Relaxed structures from a DFT study of Fe on Hf's site in HfSiO4 (I41/amd)

They can include metastable forms and reference structures, such as a clean host or a free molecule. Learned potentials proposed many of the starting structures, and made any amorphous part.

A periodic cell (FeHf29O120Si30, charge -2, net moment 4 μB), relaxed in HSE06:
180
Lattice="9.8718 3.2906 8.9562 3.2906 -9.8718 -8.9562 -3.2906 9.8718 -8.9562" pbc="T T T"
O -0.001 0.376 -16.632
Si 0 1.645 -15.666
O 1.222 -1.673 -15.238
O 1.211 1.645 -14.562
Hf 3.282 1.645 -14.184
O 3.291 -0.434 -13.763
O 0.004 3.731 -13.101
Si 3.291 -1.645 -12.686
Hf 0 1.645 -12.695
O 2.082 -4.938 -12.282
O 2.079 1.643 -12.261
O 4.502 1.634 -12.272
O 2.075 -1.634 -11.615
O 4.505 -1.632 -11.614
Si 3.291 -4.946 -11.186
Si 3.294 1.639 -11.191
Hf 0.006 4.937 -11.2
O -0.003 0.432 -10.777
O 6.585 0.427 -10.777
O 6.566 2.843 -10.79
O 0.003 2.858 -10.777
O 3.291 -3.69 -10.155
O 3.29 -6.105 -10.088
O 3.293 0.43 -10.113
O 3.291 2.852 -10.116
Fe 3.29 -8.226 -9.703
Hf 3.288 -1.66 -9.698
Si 0 1.645 -9.703
Si 6.58 1.643 -9.703
Hf 3.305 4.934 -9.707
O 1.207 -1.645 -9.289
O 5.371 -1.644 -9.286
O -1.207 4.936 -9.289
O 1.215 4.938 -9.293
O 5.335 4.936 -9.25
O 5.384 -4.921 -8.616
O 1.213 1.642 -8.628
O 5.364 1.646 -8.63
O 7.778 1.63 -8.616
O -1.197 8.212 -8.615
Hf 3.291 -5.001 -8.239
Si 6.581 -1.645 -8.208
Hf 3.292 1.64 -8.205
Si 0.006 4.939 -8.214
Si 6.591 4.936 -8.219
O 3.29 -2.869 -7.808
O 3.291 -0.442 -7.789
O 3.28 3.721 -7.79
O 3.278 6.151 -7.791
O 3.291 -6.957 -7.676
O 6.592 -2.855 -7.13
O 6.571 -0.435 -7.13
O 0.002 3.724 -7.144
O 6.583 3.727 -7.122
O 0.011 6.147 -7.133
O 6.585 6.145 -7.123
Hf 6.575 -4.941 -6.716
Si 3.292 -1.668 -6.725
Hf 0 1.645 -6.71
Hf 6.587 1.65 -6.716
Si 3.29 4.936 -6.719
Hf -0.01 8.23 -6.716
O 2.069 -4.908 -6.282
O 4.518 -4.907 -6.281
O 2.086 1.641 -6.304
O 4.504 1.645 -6.312
O 8.644 1.617 -6.281
O 2.079 8.231 -6.301
O 4.503 8.222 -6.301
O 2.079 -1.658 -5.647
O 4.504 -1.666 -5.646
O 8.659 -1.624 -5.646
O 2.079 4.936 -5.642
O 4.502 4.944 -5.644
O 8.661 4.936 -5.606
Si 3.293 -4.928 -5.227
Hf 6.581 -1.645 -5.224
Si 3.298 1.643 -5.222
Si 9.869 1.638 -5.227
Hf 0 4.927 -5.221
Hf 6.59 4.936 -5.227
Si 3.291 8.226 -5.224
O 6.594 -6.147 -4.802
O 6.602 -3.723 -4.803
O 0 0.435 -4.843
O 6.56 0.432 -4.803
O 0 2.856 -4.843
O 6.568 2.857 -4.802
O 0.009 7.015 -4.805
O 6.581 7.015 -4.807
O 9.843 -3.708 -4.168
O 3.319 0.418 -4.168
O 3.318 2.867 -4.167
O 3.291 -3.723 -4.137
O 9.871 0.432 -4.137
O 9.868 2.85 -4.145
O 3.286 7.015 -4.148
O 3.295 9.438 -4.148
Si 6.604 -4.935 -3.724
Hf 9.877 -1.651 -3.733
Hf 3.285 -1.639 -3.733
Si 0 1.645 -3.739
Si 6.559 1.644 -3.724
Hf 3.287 4.926 -3.733
Si 6.581 8.226 -3.73
O 5.371 -1.656 -3.318
O 1.208 -1.643 -3.326
O 7.791 -1.635 -3.318
O 1.209 4.932 -3.325
O 5.37 4.947 -3.316
O 7.793 4.938 -3.304
O 1.27 1.644 -2.774
O 5.378 -4.935 -2.66
O 7.785 1.644 -2.66
O 5.367 8.214 -2.658
O 7.796 8.216 -2.659
O 7.805 -4.936 -2.64
O 5.357 1.646 -2.64
Hf 9.937 -4.935 -2.21
Si 6.581 -1.645 -2.241
Hf 3.226 1.645 -2.21
Hf 9.866 1.644 -2.244
Si 6.578 4.942 -2.235
Hf 3.291 8.227 -2.241
O 3.29 -2.863 -1.819
O 9.857 -2.843 -1.833
O 3.306 -0.448 -1.833
O 9.872 -0.428 -1.819
O 3.306 3.738 -1.834
O 3.287 6.154 -1.821
O 6.58 -2.855 -1.163
O 6.583 -0.435 -1.163
O 6.581 3.729 -1.16
O 6.579 6.151 -1.156
O 6.581 10.271 -1.199
Hf 6.567 1.648 -0.751
Si 3.293 -1.647 -0.745
Si 9.869 -1.644 -0.745
Si 3.292 4.938 -0.747
Hf 6.583 8.241 -0.742
O 11.041 -4.937 -0.361
O 2.121 1.646 -0.361
O 4.537 1.645 -0.294
O 8.656 1.643 -0.336
O 4.501 8.225 -0.33
O 4.509 -1.642 0.329
O 8.654 -1.649 0.329
O 11.069 -1.63 0.341
O 4.508 4.936 0.326
O 8.659 4.939 0.329
Hf 6.581 -1.645 0.748
Si 3.281 1.645 0.737
Si 9.866 1.642 0.742
Hf 6.581 11.582 0.717
Hf 6.58 4.942 0.752
O 6.582 9.45 1.148
O 6.594 0.431 1.165
O 6.592 2.861 1.166
O 6.58 7.023 1.167
O 3.287 0.436 1.833
O 9.861 0.434 1.823
O 3.289 2.854 1.834
O 9.869 2.857 1.812
Hf 9.882 -1.649 2.241
Si 6.582 1.645 2.238
Si 6.58 8.249 2.232
O 5.368 4.937 2.645
O 7.786 4.94 2.652
O 5.369 1.637 3.312
O 7.793 1.645 3.314
O 7.793 8.24 3.309
Hf 9.872 1.654 3.735
Si 6.574 4.939 3.734
O 9.863 -0.433 4.151
O 6.554 3.714 4.789
Hf 6.585 1.656 5.223
O 8.663 1.649 5.631
O 8.603 4.937 6.183
Si 9.872 1.655 6.726
O 9.873 2.815 7.825

A periodic cell (FeHf29O120Si30, net moment 6 μB), relaxed in HSE06:
180
Lattice="9.8718 3.2906 8.9562 3.2906 -9.8718 -8.9562 -3.2906 9.8718 -8.9562" pbc="T T T"
O 0.147 0.31 -16.476
Si 0.017 1.719 -15.598
O 1.186 -1.59 -15.267
O 1.223 1.689 -14.539
Hf 3.31 1.652 -14.174
O 3.291 -0.427 -13.766
O 0.003 3.731 -13.089
Si 3.283 -1.641 -12.689
Hf 0.001 1.653 -12.648
O 2.081 -4.941 -12.283
O 2.086 1.641 -12.252
O 4.51 1.641 -12.269
O 4.498 -1.652 -11.615
O 2.073 -1.639 -11.61
Si 3.29 -4.951 -11.201
Si 3.303 1.64 -11.185
Hf 0.014 4.944 -11.194
O -0.002 0.434 -10.771
O 6.584 0.431 -10.778
O 0.002 2.859 -10.769
O 6.578 2.851 -10.78
O 3.293 -6.161 -10.121
O 3.288 -3.739 -10.122
O 3.302 0.427 -10.109
O 3.307 2.853 -10.11
Hf 3.287 -1.659 -9.7
Si 0 1.645 -9.695
Si 6.581 1.643 -9.701
Hf 3.323 4.934 -9.699
O 1.203 -1.653 -9.29
O 5.37 -1.65 -9.29
O -1.205 4.946 -9.294
O 1.226 4.946 -9.291
O 5.424 4.936 -9.282
O 5.367 -4.936 -8.626
O 1.214 1.644 -8.625
O 5.374 1.644 -8.62
O 7.794 1.638 -8.624
O -1.207 8.206 -8.62
Hf 3.29 -4.972 -8.223
Si 6.581 -1.648 -8.211
Hf 3.294 1.638 -8.205
Si 0.01 4.946 -8.218
Si 6.665 4.933 -8.225
O 3.285 -7.064 -7.788
O 3.287 -2.877 -7.797
O 3.286 -0.449 -7.793
O 3.305 3.724 -7.797
O 3.306 6.148 -7.8
O 6.58 -2.86 -7.134
O 6.577 -0.437 -7.132
O 0.005 3.732 -7.147
O 6.634 3.726 -7.132
O 6.622 6.144 -7.137
O 0 6.157 -7.137
Hf 6.579 -4.94 -6.717
Si 3.287 -1.664 -6.718
Hf -0.001 1.648 -6.729
Hf 6.573 1.645 -6.714
Si 3.301 4.937 -6.722
Hf 0.015 8.24 -6.723
O 2.082 -4.951 -6.299
O 4.501 -4.955 -6.3
O 2.081 1.644 -6.306
O 4.499 1.644 -6.304
O 8.642 1.604 -6.299
O 2.082 8.23 -6.301
O 4.506 8.226 -6.304
O 2.077 -1.656 -5.636
O 4.499 -1.656 -5.641
O 8.659 -1.644 -5.646
O 2.085 4.945 -5.649
O 4.511 4.938 -5.645
O 8.664 4.964 -5.602
Si 3.292 -4.936 -5.22
Hf 6.577 -1.646 -5.225
Si 3.289 1.646 -5.223
Si 9.842 1.655 -5.217
Hf 0.003 4.942 -5.236
Hf 6.58 4.939 -5.224
Si 3.296 8.229 -5.224
O 6.6 -6.147 -4.803
O 6.587 -3.726 -4.807
O 0 0.442 -4.84
O 6.564 0.433 -4.804
O 0.001 2.867 -4.844
O 6.575 2.857 -4.806
O -0.023 7.028 -4.822
O 6.577 7.021 -4.808
O 9.867 -3.72 -4.155
O 9.884 0.437 -4.153
O 3.294 2.863 -4.155
O 3.291 -3.721 -4.147
O 3.294 0.433 -4.15
O 9.849 2.867 -4.145
O 3.293 7.017 -4.148
O 3.298 9.44 -4.146
Si 0 1.656 -3.769
Si 6.599 -4.934 -3.725
Hf 9.874 -1.651 -3.734
Hf 3.289 -1.637 -3.728
Si 6.567 1.645 -3.726
Hf 3.29 4.934 -3.734
Si 6.584 8.233 -3.731
O 1.21 -1.589 -3.295
O 5.37 -1.649 -3.317
O 7.794 -1.641 -3.319
O 1.209 4.938 -3.328
O 5.367 4.939 -3.317
O 7.79 4.937 -3.304
O 5.384 -4.938 -2.65
O 7.784 1.642 -2.654
O 1.219 1.66 -2.713
O 5.373 8.231 -2.651
O 7.795 8.229 -2.651
O 7.809 -4.934 -2.643
O 5.359 1.649 -2.644
Hf 9.906 -4.94 -2.226
Si 6.583 -1.645 -2.241
Hf 3.264 1.646 -2.227
Hf 9.862 1.641 -2.233
Si 6.574 4.935 -2.235
Hf 3.288 8.226 -2.24
O 3.295 -2.855 -1.825
O 9.882 -2.856 -1.827
O 3.296 -0.436 -1.821
O 9.872 -0.436 -1.828
O 3.287 3.731 -1.83
O 3.29 6.15 -1.823
O 6.59 -2.856 -1.162
O 6.577 -0.435 -1.161
O 6.571 3.725 -1.157
O 6.576 6.149 -1.161
O 6.582 10.339 -1.169
Fe 0.013 1.73 -0.97
Hf 6.585 8.223 -0.762
Si 3.292 -1.645 -0.745
Si 9.877 -1.647 -0.749
Hf 6.556 1.644 -0.743
Si 3.287 4.936 -0.748
O 2.019 1.642 -0.366
O 11.168 -4.964 -0.348
O 4.463 1.649 -0.324
O 8.65 1.64 -0.333
O 4.506 8.231 -0.33
O 4.505 -1.64 0.334
O 8.665 -1.647 0.329
O 11.086 -1.644 0.33
O 4.498 4.933 0.331
O 8.657 4.937 0.331
Hf 6.589 -1.646 0.742
Si 3.219 1.649 0.727
Si 9.863 1.639 0.745
Hf 6.575 4.931 0.749
Hf 6.574 11.452 0.718
O 6.577 0.432 1.162
O 6.578 2.853 1.162
O 6.581 7.01 1.155
O 6.592 9.423 1.152
O 3.253 0.441 1.82
O 9.869 0.43 1.826
O 3.254 2.855 1.821
O 9.868 2.854 1.817
Hf 9.877 -1.649 2.237
Si 6.584 1.642 2.24
Si 6.581 8.212 2.237
O 5.368 4.931 2.652
O 7.789 4.936 2.65
O 5.372 1.644 3.315
O 7.795 1.641 3.32
O 7.794 8.228 3.308
Hf 9.874 1.653 3.738
Si 6.579 4.935 3.732
O 9.877 -0.423 4.156
O 6.58 3.723 4.807
Hf 6.591 1.65 5.231
O 8.667 1.699 5.659
O 8.656 4.951 6.246
Si 9.874 1.729 6.75
O 9.87 2.917 7.874

A periodic cell (FeHf29O120Si30, charge +1, net moment 7 μB), relaxed in HSE06:
180
Lattice="9.8718 3.2906 8.9562 3.2906 -9.8718 -8.9562 -3.2906 9.8718 -8.9562" pbc="T T T"
O 0 0.468 -16.744
Si 0.008 1.727 -15.704
O 1.209 -1.634 -15.268
O 1.214 1.699 -14.614
Hf 3.293 1.649 -14.184
O 3.296 -0.436 -13.759
O -0.032 3.737 -13.089
Si 3.28 -1.653 -12.689
Hf 0.005 1.659 -12.699
O 2.063 -4.938 -12.322
O 2.078 1.641 -12.277
O 4.5 1.637 -12.271
O 2.072 -1.652 -11.609
O 4.481 -1.699 -11.594
Si 3.28 -4.916 -11.286
Si 3.288 1.636 -11.195
Hf -0.002 4.941 -11.189
O 0 0.436 -10.783
O 6.572 0.429 -10.774
O 0.004 2.859 -10.78
O 6.575 2.854 -10.779
O 3.459 -6.308 -10.406
O 3.196 -3.81 -10.118
O 3.288 0.421 -10.115
O 3.289 2.846 -10.116
Hf 3.286 -8.305 -9.672
Hf 3.279 -1.643 -9.683
Si -0.001 1.646 -9.706
Si 6.579 1.644 -9.7
Hf 3.3 4.927 -9.706
O 1.213 -1.658 -9.284
O 5.358 -1.654 -9.284
O -1.21 4.937 -9.289
O 1.222 4.943 -9.291
O 5.379 4.953 -9.285
O 5.335 -4.935 -8.596
O 1.21 1.638 -8.625
O 5.37 1.647 -8.619
O 7.795 1.656 -8.627
O -1.196 8.233 -8.619
Si 6.57 -1.647 -8.204
Hf 3.289 1.643 -8.205
Si 0.007 4.938 -8.222
Si 6.591 4.962 -8.208
Fe 3.454 -4.87 -7.967
O 3.306 -6.953 -7.868
O 3.31 -2.875 -7.799
O 3.284 -0.449 -7.793
O 3.304 3.728 -7.801
O 3.317 6.155 -7.798
O 6.57 -2.855 -7.124
O 6.571 -0.43 -7.132
O 0.007 3.726 -7.144
O 6.585 3.749 -7.13
O 0.008 6.151 -7.145
O 6.634 6.189 -7.141
Hf 6.586 -4.937 -6.713
Si 3.292 -1.666 -6.715
Hf -0.002 1.641 -6.731
Hf 6.578 1.651 -6.722
Si 3.308 4.939 -6.723
Hf 0.001 8.235 -6.718
O 2.05 -4.926 -6.303
O 4.498 1.643 -6.296
O 2.075 1.655 -6.304
O 8.66 1.658 -6.314
O 2.082 8.22 -6.315
O 4.492 8.231 -6.301
O 4.507 -4.922 -6.235
O 8.655 -1.645 -5.655
O 2.092 4.935 -5.653
O 8.67 4.99 -5.659
O 2.08 -1.653 -5.635
O 4.497 -1.644 -5.625
O 4.521 4.95 -5.645
Hf 0.003 4.944 -5.276
Si 3.253 -4.925 -5.207
Hf 6.574 -1.644 -5.227
Si 3.283 1.653 -5.222
Si 9.869 1.66 -5.234
Hf 6.6 4.93 -5.225
Si 3.273 8.225 -5.22
O 6.59 -6.147 -4.809
O 6.594 -3.721 -4.804
O 0.021 0.441 -4.805
O 6.583 0.437 -4.813
O -0.021 2.871 -4.814
O 6.586 2.86 -4.812
O -0.014 7.017 -4.823
O 6.554 7.019 -4.781
O 9.868 -3.731 -4.167
O 9.865 0.444 -4.165
O 9.872 2.873 -4.159
O 3.255 -3.714 -4.132
O 3.264 0.448 -4.133
O 3.294 2.866 -4.144
O 3.295 7.014 -4.147
O 3.274 9.432 -4.141
Hf 9.857 -1.644 -3.783
Si 6.58 -4.936 -3.733
Hf 3.293 -1.639 -3.723
Si 6.586 1.646 -3.735
Si -0.035 1.661 -3.742
Hf 3.313 4.942 -3.735
Si 6.565 8.225 -3.693
O 1.217 4.998 -3.355
O 1.211 -1.643 -3.312
O 5.376 -1.64 -3.299
O 7.799 -1.64 -3.331
O 5.374 4.929 -3.314
O 7.795 4.931 -3.324
O 5.368 -4.928 -2.657
O 7.788 -4.944 -2.651
O 5.376 1.64 -2.653
O 7.796 1.65 -2.655
O 1.184 1.717 -2.645
O 5.353 8.221 -2.629
O 7.783 8.226 -2.636
Hf 9.862 -4.949 -2.251
Si 6.603 -1.645 -2.24
Hf 3.314 1.655 -2.231
Hf 9.87 1.663 -2.249
Si 6.587 4.93 -2.24
Hf 3.278 8.222 -2.225
O 9.883 -2.862 -1.867
O 9.896 -0.423 -1.862
O 3.299 -2.85 -1.818
O 3.292 -0.426 -1.822
O 3.266 3.728 -1.818
O 3.263 6.143 -1.818
O 6.633 -2.849 -1.15
O 6.586 3.719 -1.162
O 6.581 6.141 -1.163
O 6.581 10.298 -1.156
O 6.637 -0.443 -1.147
Si 9.968 -1.642 -0.824
Si 3.305 -1.638 -0.743
Hf 6.595 1.646 -0.742
Si 3.251 4.936 -0.731
Hf 6.574 8.219 -0.737
O 11.089 -4.917 -0.337
O 2.089 1.622 -0.338
O 4.512 1.642 -0.331
O 8.669 1.629 -0.326
O 4.491 8.222 -0.323
O 11.455 -1.651 -0.022
O 4.531 -1.637 0.324
O 4.48 4.936 0.329
O 8.66 4.933 0.329
O 8.894 -1.649 0.375
Hf 6.599 -1.648 0.735
Si 3.296 1.643 0.745
Hf 6.572 4.928 0.739
Si 9.878 1.628 0.755
Hf 6.585 11.513 0.757
O 6.604 0.421 1.164
O 6.586 2.845 1.158
O 6.575 7.01 1.152
O 6.575 9.44 1.154
O 3.298 0.435 1.827
O 9.912 0.41 1.833
O 9.87 2.842 1.83
O 3.296 2.857 1.82
Si 6.59 1.637 2.241
Si 6.574 8.224 2.223
Hf 9.84 -1.636 2.353
O 5.371 4.929 2.639
O 7.794 4.921 2.648
O 5.375 1.637 3.314
O 7.802 1.635 3.318
O 7.789 8.228 3.29
Hf 9.879 1.658 3.741
Si 6.578 4.925 3.72
O 9.844 -0.433 4.183
O 6.567 3.715 4.8
Hf 6.576 1.641 5.226
O 8.658 1.649 5.647
O 8.638 4.881 6.292
Si 9.871 1.627 6.718
O 9.888 2.838 7.803

A periodic cell (FeHf29O120Si30, net moment 6 μB), relaxed in HSE06:
180
Lattice="9.8718 3.2906 8.9562 3.2906 -9.8718 -8.9562 -3.2906 9.8718 -8.9562" pbc="T T T"
O 0.002 0.478 -16.75
Si 0.003 1.71 -15.688
O 1.211 -1.63 -15.265
O 1.214 1.678 -14.602
Hf 3.293 1.646 -14.185
O 3.293 -0.434 -13.773
O 0.003 3.734 -13.101
Si 3.291 -1.644 -12.691
Hf 0.007 1.665 -12.699
O 2.076 -4.935 -12.283
O 2.083 1.638 -12.275
O 4.506 1.636 -12.274
O 2.074 -1.637 -11.623
O 4.505 -1.64 -11.619
Si 3.29 -4.935 -11.192
Si 3.294 1.63 -11.195
Hf 0.006 4.94 -11.206
O -0.003 0.443 -10.785
O 6.588 0.431 -10.781
O 0.005 2.862 -10.782
O 6.579 2.85 -10.785
O 3.296 -6.165 -10.158
O 3.295 -3.705 -10.158
O 3.294 0.422 -10.114
O 3.294 2.845 -10.12
Hf 3.3 -8.184 -9.698
Hf 3.295 -1.685 -9.698
Si 6.584 1.641 -9.705
Si 0.002 1.651 -9.705
Hf 3.295 4.923 -9.705
O 5.378 -1.65 -9.289
O 1.21 -1.643 -9.301
O -1.207 4.94 -9.291
O 1.218 4.937 -9.29
O 5.374 4.934 -9.288
O 5.386 -4.938 -8.61
O 1.213 1.637 -8.627
O 5.374 1.642 -8.626
O 7.794 1.656 -8.627
O -1.206 8.232 -8.627
Fe 3.488 -4.934 -8.171
Si 6.586 -1.646 -8.209
Hf 3.293 1.618 -8.213
Si 0.005 4.937 -8.214
Si 6.589 4.942 -8.217
O 3.292 -6.952 -7.815
O 3.29 -2.917 -7.813
O 3.292 -0.475 -7.793
O 3.297 3.712 -7.799
O 3.299 6.141 -7.799
O 6.615 6.182 -7.167
O 6.592 -2.855 -7.129
O 6.583 -0.432 -7.134
O 0.006 3.723 -7.138
O 6.585 3.742 -7.128
O 0.006 6.148 -7.136
Hf 6.576 -4.937 -6.716
Si 3.294 -1.707 -6.731
Hf 0.003 1.644 -6.722
Hf 6.583 1.647 -6.722
Si 3.301 4.926 -6.724
Hf -0.002 8.227 -6.718
O 2.026 -4.934 -6.258
O 4.511 -4.933 -6.287
O 2.083 1.631 -6.309
O 4.506 1.635 -6.308
O 8.661 1.661 -6.309
O 2.079 8.222 -6.307
O 4.496 8.222 -6.301
O 2.083 -1.677 -5.645
O 4.505 -1.673 -5.645
O 8.668 -1.638 -5.647
O 2.089 4.93 -5.646
O 4.516 4.94 -5.65
O 8.664 4.972 -5.646
Si 3.273 -4.932 -5.243
Hf 6.581 -1.648 -5.23
Si 3.295 1.635 -5.23
Si 9.872 1.659 -5.232
Hf 0.011 4.936 -5.225
Hf 6.591 4.932 -5.22
Si 3.285 8.221 -5.223
O 6.592 -6.149 -4.808
O 6.596 -3.723 -4.805
O 0.006 0.433 -4.816
O 6.588 0.434 -4.814
O 0.004 2.854 -4.818
O 6.584 2.857 -4.812
O -0.001 7.017 -4.815
O 6.551 7.015 -4.794
O 9.875 -3.724 -4.153
O 3.297 0.425 -4.154
O 9.873 0.443 -4.157
O 3.298 2.851 -4.157
O 9.87 2.871 -4.155
O 3.294 -3.727 -4.145
O 3.29 7.01 -4.148
O 3.292 9.434 -4.148
Hf 9.888 -1.641 -3.774
Si 6.589 -4.938 -3.733
Hf 3.297 -1.654 -3.739
Si 0.005 1.646 -3.735
Si 6.585 1.644 -3.735
Hf 3.288 4.931 -3.735
Si 6.571 8.229 -3.716
O 1.214 -1.637 -3.32
O 5.381 -1.645 -3.32
O 7.812 -1.645 -3.314
O 1.209 4.935 -3.331
O 5.372 4.929 -3.318
O 7.794 4.938 -3.322
O 5.379 -4.936 -2.653
O 7.801 -4.942 -2.655
O 1.22 1.64 -2.665
O 5.375 1.642 -2.657
O 7.798 1.648 -2.659
O 7.791 8.232 -2.655
O 5.364 8.229 -2.641
Hf 9.88 -4.96 -2.247
Si 6.593 -1.648 -2.243
Hf 3.292 1.642 -2.244
Hf 9.878 1.675 -2.249
Si 6.584 4.938 -2.241
Hf 3.285 8.221 -2.235
O 3.295 -2.855 -1.827
O 9.874 -2.868 -1.821
O 3.299 -0.434 -1.828
O 9.873 -0.418 -1.824
O 3.29 3.722 -1.829
O 3.289 6.143 -1.827
O 6.6 -2.857 -1.161
O 6.6 -0.439 -1.161
O 6.588 3.725 -1.164
O 6.586 6.15 -1.165
O 6.584 10.318 -1.164
Si 3.294 -1.643 -0.751
Si 9.805 -1.643 -0.801
Hf 6.585 1.647 -0.75
Si 3.291 4.932 -0.749
Hf 6.584 8.237 -0.746
O 11.084 -4.935 -0.344
O 2.091 1.649 -0.336
O 4.511 1.643 -0.334
O 8.662 1.646 -0.333
O 4.507 8.227 -0.327
O 11.157 -1.643 0.247
O 4.508 -1.647 0.326
O 8.691 -1.645 0.345
O 4.507 4.934 0.323
O 8.663 4.936 0.33
Hf 6.572 -1.651 0.748
Si 3.299 1.647 0.743
Si 9.878 1.639 0.738
Hf 6.581 4.938 0.743
Hf 6.585 11.549 0.741
O 6.588 0.428 1.158
O 6.587 2.854 1.159
O 6.587 7.023 1.155
O 6.584 9.454 1.155
O 3.296 0.434 1.82
O 9.906 0.399 1.787
O 9.874 2.839 1.827
O 3.306 2.855 1.823
Si 6.589 1.641 2.235
Si 6.585 8.238 2.225
Hf 9.873 -1.645 2.306
O 5.374 4.938 2.647
O 7.797 4.934 2.65
O 5.38 1.641 3.315
O 7.806 1.632 3.308
O 7.797 8.233 3.304
Hf 9.883 1.653 3.737
Si 6.584 4.935 3.725
O 9.84 -0.43 4.161
O 6.584 3.721 4.802
Hf 6.584 1.637 5.219
O 8.664 1.66 5.639
O 8.659 4.93 6.289
Si 9.875 1.662 6.72
O 9.878 2.871 7.799

A periodic cell (FeHf29O120Si30, charge +1, net moment 7 μB), relaxed in HSE06:
180
Lattice="9.8718 3.2906 8.9562 3.2906 -9.8718 -8.9562 -3.2906 9.8718 -8.9562" pbc="T T T"
O 0.11 0.299 -16.491
Si 0.005 1.725 -15.619
O 1.183 -1.609 -15.264
O 1.215 1.677 -14.565
Hf 3.299 1.657 -14.183
O 3.29 -0.424 -13.774
O 0.007 3.731 -13.092
Si 3.283 -1.632 -12.69
Hf -0.004 1.654 -12.655
O 2.083 -4.912 -12.285
O 2.08 1.647 -12.263
O 4.501 1.645 -12.274
O 2.072 -1.624 -11.614
O 4.499 -1.637 -11.618
Si 3.294 -4.884 -11.214
Si 3.293 1.651 -11.192
Hf 0.018 4.94 -11.194
O -0.003 0.434 -10.775
O 6.585 0.431 -10.777
O -0.001 2.858 -10.773
O 6.58 2.852 -10.788
O 3.294 -6.085 -10.123
O 3.29 -3.693 -10.121
O 3.301 0.443 -10.111
O 3.309 2.861 -10.113
Fe 3.31 -7.963 -9.884
Hf 3.29 -1.63 -9.7
Si 0 1.645 -9.697
Si 6.589 1.647 -9.708
Hf 3.325 4.937 -9.699
O 1.204 -1.644 -9.291
O 5.374 -1.641 -9.29
O -1.208 4.938 -9.294
O 1.227 4.947 -9.289
O 5.446 4.933 -9.29
O 7.844 1.679 -8.67
O -1.26 8.245 -8.666
O 5.364 -4.925 -8.625
O 1.215 1.649 -8.626
O 5.398 1.645 -8.611
Hf 3.292 -4.926 -8.206
Si 6.586 -1.644 -8.213
Hf 3.294 1.649 -8.209
Si 0.009 4.947 -8.219
Si 6.677 4.926 -8.224
O 3.286 -7.059 -7.82
O 3.288 -2.856 -7.791
O 3.29 -0.432 -7.792
O 3.315 3.728 -7.801
O 3.31 6.148 -7.802
O 6.58 -2.854 -7.132
O 6.6 -0.426 -7.141
O 0.007 3.737 -7.142
O 6.642 3.72 -7.13
O 6.628 6.142 -7.144
O -0.02 6.166 -7.145
Hf 6.582 -4.937 -6.719
Si 3.29 -1.643 -6.715
Hf 6.561 1.647 -6.701
Hf -0.001 1.655 -6.727
Si 3.304 4.939 -6.723
Hf 0.024 8.245 -6.713
O 2.083 -4.942 -6.298
O 4.499 -4.948 -6.303
O 2.079 1.65 -6.309
O 4.498 1.649 -6.3
O 8.645 1.569 -6.296
O 2.082 8.227 -6.301
O 4.506 8.228 -6.307
O 2.085 4.946 -5.654
O 8.663 -1.666 -5.638
O 2.079 -1.644 -5.633
O 4.505 -1.641 -5.64
O 4.513 4.938 -5.646
O 8.66 4.983 -5.615
Si 3.293 -4.932 -5.218
Hf 6.585 -1.649 -5.227
Si 3.283 1.649 -5.223
Si 9.842 1.644 -5.205
Hf 0.006 4.943 -5.238
Hf 6.579 4.938 -5.226
Si 3.299 8.228 -5.225
O 6.595 -6.146 -4.806
O 6.586 -3.725 -4.809
O 0.001 0.431 -4.821
O 6.561 0.43 -4.806
O 0.001 2.863 -4.832
O 6.581 2.851 -4.808
O -0.018 7.034 -4.824
O 6.576 7.021 -4.816
O 3.288 2.864 -4.153
O 9.841 2.866 -4.152
O 3.295 -3.718 -4.146
O 9.873 -3.73 -4.149
O 3.284 0.436 -4.15
O 9.886 0.429 -4.145
O 3.297 7.017 -4.149
O 3.296 9.44 -4.148
Si 0 1.652 -3.755
Si 6.597 -4.934 -3.727
Hf 9.877 -1.657 -3.726
Hf 3.316 -1.638 -3.733
Si 6.568 1.64 -3.725
Hf 3.293 4.937 -3.735
Si 6.585 8.228 -3.736
O 5.377 -1.652 -3.318
O 1.225 -1.623 -3.285
O 7.799 -1.643 -3.314
O 5.367 4.928 -3.32
O 7.788 4.928 -3.311
O 1.213 4.966 -3.333
O 7.784 1.633 -2.653
O 1.211 1.669 -2.686
O 5.377 8.227 -2.651
O 7.794 8.223 -2.653
O 5.386 -4.937 -2.649
O 7.81 -4.932 -2.647
O 5.358 1.646 -2.646
Hf 9.901 -4.942 -2.235
Si 6.587 -1.648 -2.239
Hf 9.862 1.641 -2.23
Hf 3.267 1.651 -2.234
Si 6.574 4.914 -2.242
Hf 3.287 8.223 -2.241
O 3.294 -2.855 -1.824
O 9.899 -2.861 -1.82
O 3.293 -0.434 -1.83
O 9.873 -0.437 -1.824
O 3.274 3.731 -1.827
O 3.295 6.151 -1.824
O 6.589 -2.857 -1.16
O 6.569 -0.44 -1.159
O 6.572 3.709 -1.159
O 6.578 6.127 -1.165
O 6.58 10.305 -1.146
Si 3.282 -1.641 -0.752
Hf 6.587 8.168 -0.761
Si 9.88 -1.647 -0.745
Hf 6.552 1.634 -0.743
Si 3.286 4.939 -0.747
O 1.996 1.632 -0.36
O 11.203 -4.991 -0.33
O 4.447 1.647 -0.331
O 8.647 1.638 -0.333
O 4.513 8.225 -0.33
O 4.478 -1.643 0.343
O 8.665 -1.649 0.33
O 11.089 -1.637 0.335
O 4.497 4.93 0.332
O 8.659 4.933 0.333
Hf 6.586 -1.65 0.74
Si 3.209 1.648 0.726
Si 9.862 1.642 0.738
Hf 6.577 4.906 0.749
Hf 6.57 11.376 0.797
O 6.568 0.424 1.161
O 6.572 2.841 1.161
O 6.583 6.982 1.156
O 6.595 9.385 1.17
O 3.242 0.438 1.815
O 9.871 0.435 1.824
O 3.246 2.855 1.817
O 9.867 2.854 1.818
Hf 9.876 -1.653 2.234
Si 6.578 1.632 2.239
Si 6.585 8.169 2.252
O 5.37 4.922 2.654
O 7.792 4.925 2.652
O 5.365 1.639 3.314
O 7.791 1.637 3.319
O 7.798 8.204 3.316
Hf 9.872 1.655 3.698
Si 6.582 4.928 3.732
O 9.877 -0.416 4.16
O 6.586 3.716 4.809
Hf 6.561 1.644 5.224
O 8.65 1.667 5.668
O 8.664 4.956 6.275
Si 9.872 1.581 6.69
O 9.875 2.901 7.818
